Simulation summary

We ran r²SCAN on antimony selenide (010) [P2_1/m] (film 4.0 angstroms in thickness) and found that its surface energy is 0.10 J/m².